Q: What does HSE06 ΔSCF on r2SCAN geometries give for a nearest-neighbor Ca_{Al}–V_{O} pair in α-aluminum(III) oxide (charge -1, atom: Ca with 5 O at 2.10 to 2.43 Å, part of the defect) (remark: such values missed their lab check, which had only other elements)?
A: The Ca 2p binding energy minus that of calcium substituting for aluminum in charge state -1 is -0.01 eV.

Q: What does HSE06 ΔSCF on r2SCAN+rVV10 geometries give for an N atom (in NH2; bonded to 2 H, and to C of the surface; accepting an H bond from O, donating an H bond to O) of reacted NH3 (split into CH5N (with CH3 from the slab, with no bond to the surface) and H (on O)) on α-cristobalite SiO2(101) with 4.9 OCH3 per nm² (coverage 0.61 per nm²) (remark: its lab check passed, but had no case like this; other products may be lower)?
A: The N 1s binding energy (referenced to the vacuum level of the adsorbate-free surface, calibrated to one measured line) is 404.42 eV.

Q: What does RPBE//rev-vdW-DF2 give for Nb(CH3)3Cl2(a) → Nb(CH3)3Cl(a) + Cl(a) on Si-terminated NbSi2(10-12) predosed to a coverage of 5.2 I atoms/nm² (1.53 nm² cell) (remark: the surface itself rearranges; the layer rearranges into a higher form than its reference, and a lower one may exist)?
A: The energy of the activated complex relative to the reactant in the gas phase is 3.95 eV.

Task: estimate the HSE06 ΔSCF on r2SCAN geometries result for a nearest-neighbor Be_{Ga}–V_{N} pair in wurtzite gallium mononitride (No. 186) (charge 0, atom: Ga with 3 N at 1.96 Å, 1.9 Å from the defect) (remark: such values missed their lab check, which had only other elements).
Answer: Ga 2p core-level shift (CLS) referenced to the ideal bulk crystal 0.16 eV

Task: estimate the rev-vdW-DF2//r2SCAN+rVV10 result for SiMe3Cl adsorbed on fluorinated bixbyite In2O3(111), with 10.1 F per nm² (coverage 0.56 per nm², intact) (remark: not checked against measurements; one of several forms of this termination; at best metastable, as a reacted form is lower in r2SCAN+rVV10).
Answer: E_slab+ads − E_slab − E_ads,free -0.75 eV

Task: estimate the rev-vdW-DF2 result for the band of the antisymmetric As-H stretch of AsH2 bonded to Si (one mode per cell) at the reacting site after the step AsH3(g) → AsH2* + H* (at an adatom and the nearest rest atom (bare Si and bare Si)) on clean Si(111)-2×2 with adatoms (1.5 nm² cell) (remark: the product may have lower forms).
Answer: harm. freq. 2087 cm-1

Task: estimate the ωB97M-V/SMD//B3LYP-D4 result for the first transition state in the aqueous oxidation of the Si-H bond of Si-H on the dimer of a nine-atom cage cut from Si(100) and capped with H (a cluster model of silicon) by ClO⁻ (3 further explicit waters, etchant at 1 mol/L, multistep oxidation; at this point: Si-O forms).
Answer: bond order (Wiberg) of the Si–H linkage to the departing fragment 0.93, net atomic charge of the silicon centre from intrinsic atomic orbitals 0.22 e, leaving H atom charge (IAO) -0.11 e and Wiberg bond order of the Si–O bond being formed 0.17

Task: estimate the rev-vdW-DF2 result for atomic Cl on the TiN(100) surface (1.4 Cl atoms/nm², most stable site).
Answer: Δz of Cl from the topmost clean-surface atoms (positive outward) 2.41 Å, Cl–Ti NN distance 2.36 Å and Bader charge on Cl -0.65 e

Task: estimate the DFT-r2SCAN result for tantalum trialuminide (TaAl3) (No. 139) (D022 structure, in compression along [001], other stresses relaxed).
Answer: separation of the tantalum–aluminum neighbours most extended by the load at 10% applied compressive strain 2.779 Å, separation of the tantalum–aluminum neighbours most extended by the load at 12% applied compressive strain 2.805 Å, separation of the tantalum–aluminum neighbours most extended by the load at 14% applied compressive strain 2.838 Å, separation of the tantalum–aluminum neighbours most extended by the load at 15% applied compressive strain 2.857 Å and separation of the tantalum–aluminum neighbours most extended by the load at 16% applied compressive strain 2.878 Å

Q: What does DD-PBE0 on HSE06 geometries give for the point defect Te_{O} in monoclinic zirconium(IV) oxide (No. 14) (charge -1, spin 1/2, on the O site with 3 Zr at a mean 2.09 Å, about C1 symmetry, nucleus: Te with 4 Zr at 2.60 to 2.93 Å and 5 O at 2.71 to 2.99 Å, part of the defect, 2.6 Å from the atom with the most spin)?
A: The spin-up minus spin-down electron count in the atom's Voronoi cell is 0.009 electrons.

Task: estimate the ωB97M-V/SMD//B3LYP-D4 result for aqueous Ga-N scission with HCl as the etching species (GaF2(H2O)-NHGa(OH)2(H2O) cluster for GaN) (3 further explicit waters, etchant at 1 mol/L, its parts already together, a path on which the metal first binds the new group) (remark: this method missed its lab check; the metal has fewer neighbors than in many solids, so may react far more easily than its film; the metal may hold too few waters; ωB97M-V's barriers on metals are below measured ones; forms with a further bridge, which can be much lower, were left out).
Answer: gas-phase electronic term ΔE‡_gas of the Gibbs energy of activation at 25 °C 54.1 kJ/mol, contribution of implicit solvation to the free energy of activation at 25 °C 11.2 kJ/mol, zero-point correction to the Gibbs free energy barrier at 25 °C -7.5 kJ/mol, thermal enthalpy component of the free energy barrier at 25 °C -0.5 kJ/mol and -TΔS term in the Gibbs free energy barrier at 25 °C 0.8 kJ/mol

Task: estimate the LAK on r2SCAN geometries result for an O atom (bonded to 4 In; 3.98 Å from the defect) at an O vacancy with one H 3.7 Å away (charge +1; as H on metal; the missing O was bonded to 3 In and 2 Zn; the metals nearest to the vacant site are Zn at 2.2 Å, In at 2.2 Å, In at 2.3 Å, In at 2.5 Å and Zn at 2.5 Å) in amorphous In-Ga-Zn oxide (In:Ga:Zn = 2:1:3) (remark: such values missed their lab check; a learned potential made the glass).
Answer: ¹⁷O quadrupole coupling constant (C_Q) -2.10 MHz

Task: estimate the DFT-HSE06 result for S on N's site next to Zr on Al's site in wurtzite AlN (P63mc) (charge -1, spin 1/2, about C1 symmetry, nucleus: S with 3 Al at 2.18 to 2.19 Å and 1 Zr at 2.42 Å, part of the defect, 2.42 Å from the atom with the most spin) (remark: the ground state is unsure).
Answer: ³³S quadrupolar coupling constant CQ 3.91 MHz, asymmetry of the EFG tensor 0.19, spin-up minus spin-down electron count in the atom's Voronoi cell 0.063 electrons, s-orbital spin population in the atom's PAW sphere -0.002 electrons, integrated p spin density inside the atomic PAW sphere -0.008 electrons and Nd↑ − Nd↓ in the atom's PAW sphere 0.019 electrons

Q: What does HSE06-D3(BJ)//r2SCAN+rVV10 with a ωB97M-V cluster correction give for the reaction N-WF3(NH2)2* + NH3 → N-WF2(NH2)3* + HF (co-reactant's ligand exchange; following N-H* + WF6 → N-WF5* + HF and then N-WF5* + NH3 → N-WF4(NH2)* + HF and then N-WF4(NH2)* + NH3 → N-WF3(NH2)2* + HF; the grafted W is bonded to one N of the surface; one surface proton has also moved) on β-Si3N4(0001) functionalized with 6.0 NH2 and 6.0 NH per square nanometer (1.50 nm² cell) (remark: r2SCAN+rVV10 missed its lab check on barriers; a higher saddle may lie on the way; other bonds change too)?
A: The reaction barrier with respect to the adsorbed initial state is 0.97 eV and the overall kinetic barrier (largest E_later − E_earlier over all pairs of states, counting desorption) is 1.76 eV.

Task: estimate the DD-RSH-CAM result for the point defect As_{Te} in BiSbTe3 (No. 10) (an ordered alloy, on the 2n site with 1 Sb + 2 Bi neighbours at a mean 3.04 Å).
Answer: d_min(As–Sb), q = -1 2.74 Å and off-center displacement of As (charge state -1) 0.05 Å

Q: What does ωB97M-V/SMD//B3LYP-D4 give for the aqueous cleavage of the Ge-H bond of GeH3-H by HF2⁻ with NH4⁺ (3 further explicit waters, etchant at 1 mol/L, its parts already together, direct path with no adduct) (remark: this method missed its lab check; the change with temperature is unreliable; ωB97M-V's barriers for Ge and SiGe are far above those from measured etch rates)?
A: The overall free-energy barrier ΔG‡ (80 °C, largest climb from the reactants or any earlier minimum) is 135.3 kJ/mol and the per-bond log10 TST rate (rate in s⁻¹) for 1 M preassociated etchant at T = 80 °C is -7.1.